formula, space group, method, result
scheelite holmium orthovanadate, -, r2SCAN shifted to the HSE06 gap, refractive index extrapolated to infinite wavelength 2.17; high-frequency relative permittivity 4.72; n at 589 nm 2.24; Δn (long-wavelength limit) 0.120; 589 nm birefringence 0.134; Vd 25
TlCaYCl6, P-31c, r2SCAN shifted to the HSE06 gap + SOC, refractive index extrapolated to infinite wavelength 1.75; high-frequency relative permittivity 3.06; n at 589 nm 1.78; Δn (long-wavelength limit) 0.011; 589 nm birefringence 0.010; Vd 31
SrCdMnF6, P42nm, r2SCAN+U shifted to the HSE06 gap, refractive index extrapolated to infinite wavelength 1.48; high-frequency relative permittivity 2.18; n at 589 nm 1.49; Δn (long-wavelength limit) 0.023; 589 nm birefringence 0.023; Vd 66
Ba3Sr2CaO6, C2/m, r2SCAN shifted to the HSE06 gap, refractive index extrapolated to infinite wavelength 1.89; high-frequency relative permittivity 3.58; n at 589 nm 1.93; Δn (long-wavelength limit) 0.003; 589 nm birefringence 0.005; Vd 30
C14H12Br2O2, C2/c, r2SCAN+rVV10 shifted to the HSE06 gap, refractive index extrapolated to infinite wavelength 1.79; high-frequency relative permittivity 3.20; n at 589 nm 1.83; Δn (long-wavelength limit) 0.276; 589 nm birefringence 0.309; Vd 24
GdTmCl6, C2, r2SCAN+rVV10 shifted to the HSE06 gap, refractive index extrapolated to infinite wavelength 1.70; high-frequency relative permittivity 2.89; n at 589 nm 1.72; Δn (long-wavelength limit) 0.030; 589 nm birefringence 0.032; Vd 47
Rb2UO2Se2, C2/m, r2SCAN+rVV10 shifted to the HSE06 gap, refractive index extrapolated to infinite wavelength 2.15; high-frequency relative permittivity 4.62; n at 589 nm 2.44; Δn (long-wavelength limit) 0.423; 589 nm birefringence 0.839; direct-transition absorption onset at α = 1 × 10⁴ cm⁻¹ 2.38 eV
RbHfSe3, C2/m, r2SCAN+rVV10 shifted to the HSE06 gap, refractive index extrapolated to infinite wavelength 2.61; high-frequency relative permittivity 6.81; n at 589 nm 2.56; Δn (long-wavelength limit) 0.413; 589 nm birefringence 0.680; direct-transition absorption onset at α = 1 × 10⁴ cm⁻¹ 1.20 eV
Tl2HfI2Cl4, C2/m, r2SCAN+rVV10 shifted to the HSE06 gap, refractive index extrapolated to infinite wavelength 2.14; high-frequency relative permittivity 4.59; n at 589 nm 2.24; Δn (long-wavelength limit) 0.048; 589 nm birefringence 0.060; Vd 16
Fr2SiCl6, Fm-3m, r2SCAN+rVV10 shifted to the HSE06 gap, refractive index extrapolated to infinite wavelength 1.73; high-frequency relative permittivity 2.99; n at 589 nm 1.75; Vd 50; direct-transition absorption onset at α = 1 × 10⁴ cm⁻¹ 5.13 eV; theoretical offset of the absorption onset above the band gap 0.44 eV
C26H32N6NiO8, P-1, r2SCAN+rVV10 shifted to the HSE06 gap, refractive index extrapolated to infinite wavelength 1.78; high-frequency relative permittivity 3.17; n at 589 nm 1.83; Δn (long-wavelength limit) 0.095; 589 nm birefringence 0.101; Vd 24
Ba8PN3Br4, R-3m, r2SCAN+rVV10 shifted to the HSE06 gap, refractive index extrapolated to infinite wavelength 2.23; high-frequency relative permittivity 4.99; n at 589 nm 2.47; Δn (long-wavelength limit) 0.025; 589 nm birefringence 0.057; direct-transition absorption onset at α = 1 × 10⁴ cm⁻¹ 2.13 eV
Ni2FeGeO6, P1, r2SCAN+U shifted to the HSE06 gap, refractive index extrapolated to infinite wavelength 2.44; high-frequency relative permittivity 5.94; n at 589 nm 3.02; Δn (long-wavelength limit) 0.433; 589 nm birefringence 1.127; direct-transition absorption onset at α = 1 × 10⁴ cm⁻¹ 2.11 eV
Tl2PdCl6, Fm-3m, r2SCAN+rVV10 shifted to the HSE06 gap, refractive index extrapolated to infinite wavelength 2.31; high-frequency relative permittivity 5.36; n at 589 nm 2.57; direct-transition absorption onset at α = 1 × 10⁴ cm⁻¹ 2.51 eV; theoretical offset of the absorption onset above the band gap 0.80 eV; direct-transition absorption onset at α = 10 × 10⁴ cm⁻¹ 2.73 eV
Cs4U3NpS12, Im-3m, r2SCAN+rVV10 shifted to the HSE06 gap, refractive index extrapolated to infinite wavelength 2.92; high-frequency relative permittivity 8.50; n at 589 nm 2.56; direct-transition absorption onset at α = 1 × 10⁴ cm⁻¹ 1.42 eV; theoretical offset of the absorption onset above the band gap 0.09 eV; direct-transition absorption onset at α = 10 × 10⁴ cm⁻¹ 1.52 eV
BiAlSe3, Ama2, r2SCAN shifted to the HSE06 gap + SOC, refractive index extrapolated to infinite wavelength 3.00; high-frequency relative permittivity 9.02; n at 589 nm 3.89; Δn (long-wavelength limit) 0.084; 589 nm birefringence 0.216; direct-transition absorption onset at α = 1 × 10⁴ cm⁻¹ 1.88 eV
TmPS, Pnma, r2SCAN shifted to the HSE06 gap, refractive index extrapolated to infinite wavelength 3.38; high-frequency relative permittivity 11.4; n at 589 nm 3.81; Δn (long-wavelength limit) 0.596; 589 nm birefringence 0.959; direct-transition absorption onset at α = 1 × 10⁴ cm⁻¹ 0.57 eV
Rb3K2InCl6, C2/m, r2SCAN+rVV10 shifted to the HSE06 gap, refractive index extrapolated to infinite wavelength 1.66; high-frequency relative permittivity 2.76; n at 589 nm 1.70; Δn (long-wavelength limit) 0.003; 589 nm birefringence 0.002; Vd 26
RaGaSnH, P3m1, r2SCAN+rVV10 shifted to the HSE06 gap, refractive index extrapolated to infinite wavelength 3.84; high-frequency relative permittivity 14.7; n at 589 nm 4.60; Δn (long-wavelength limit) 0.959; 589 nm birefringence 0.772; direct-transition absorption onset at α = 1 × 10⁴ cm⁻¹ 0.72 eV
CsK2AlF6, P21/c, r2SCAN shifted to the HSE06 gap, refractive index extrapolated to infinite wavelength 1.42; high-frequency relative permittivity 2.00; n at 589 nm 1.42; Δn (long-wavelength limit) 0.005; 589 nm birefringence 0.005; Vd 110
CaAgP, P4/nmm, r2SCAN shifted to the HSE06 gap, refractive index extrapolated to infinite wavelength 3.31; high-frequency relative permittivity 11.0; n at 589 nm 3.70; Δn (long-wavelength limit) 0.052; 589 nm birefringence 0.681; direct-transition absorption onset at α = 1 × 10⁴ cm⁻¹ 0.95 eV
KIBr, I4/mmm, r2SCAN+rVV10 shifted to the HSE06 gap, refractive index extrapolated to infinite wavelength 2.06; high-frequency relative permittivity 4.24; n at 589 nm 2.29; Δn (long-wavelength limit) 1.011; 589 nm birefringence 1.456; direct-transition absorption onset at α = 1 × 10⁴ cm⁻¹ 3.03 eV
La6ZnGe2S14, P3, r2SCAN shifted to the HSE06 gap, refractive index extrapolated to infinite wavelength 2.53; high-frequency relative permittivity 6.38; n at 589 nm 2.68; Δn (long-wavelength limit) 0.008; 589 nm birefringence 0.010; Vd 13
CsTl2HCl4, Fmm2, r2SCAN+rVV10 shifted to the HSE06 gap, refractive index extrapolated to infinite wavelength 1.93; high-frequency relative permittivity 3.74; n at 589 nm 2.01; Δn (long-wavelength limit) 0.217; 589 nm birefringence 0.252; Vd 17